ordered Cd₀.₂₅Zn₀.₇₅S₀.₇₅Te₀.₂₅ (space group #156), uniaxial strain ε = -1.5% along [1-100]
functional: DFT-HSE06
theoretical smallest direct gap: 1.016 eV
energy relative to the unstrained cell: 1.168 meV/atom
uniaxial stress, positive in tension: -1.053 GPa

Y₆MoO₁₂ (space group #148), applied [11-20]–[1-100] shear of +3%
functional: DFT-r2SCAN
theoretical smallest direct gap: 2.685 eV